DFT results

vdW-DF2 predicts that NiAg2Zn5 (space group I4/mmm) has an electronic DOS in a window of about ±0.4 eV centered on the Fermi energy of 0.272 states/eV per atom.